Computed values

| crystal | space group | method | electron effective mass [m_e] | experiment |
|---|---|---|---|---|
| Ca3N3Si | R-3 | TASK | 1.16 | - |
| cubic perovskite barium titanium oxide | - | LDA | 0.57 | BaTiO3 (P4mm): electron mass = 6.5 m_e (n-type) |